Computed values

Q: What does DFT (r2SCAN) give for the (10-11) Ta11NbN12 surface (space group R32, No. 155)?
A: The surface energy σ is 3.4 J/m².

Task: estimate the DFT (r2SCAN) result for the (11-22) Zr4Zn3 surface (space group P6/mmm, No. 191).
Answer: surface energy σ 1.8 J/m²

Task: estimate the r2SCAN+D4 result for the (001) VS3 surface (space group P21/m, No. 11).
Answer: surface energy σ 0.1 J/m²

Q: What does r2SCAN+rVV10 give for the (102) Cu2HgSnTe4 surface (space group I-42m, No. 121)?
A: The surface energy σ is 0.5 J/m².

Q: What does DFT (r2SCAN) give for the (01-15) Fe6CoGe surface (space group R-3m, No. 166)?
A: The surface energy σ is 2.3 J/m².

Q: What does DFT (r2SCAN) give for the (11-20) surface of Y2Au2Zn15 (space group R-3m)?
A: The surface energy σ is 1.2 J/m².

Q: What does r2SCAN+rVV10 give for the (10-1) BiAu3(NO2)4(NO3)16 surface (space group P-1, No. 2)?
A: The surface energy σ is 0.2 J/m².

Task: estimate the r2SCAN+U result for the (100) AgFeV2O7 surface (space group P-1, No. 2).
Answer: surface energy σ 0.5 J/m²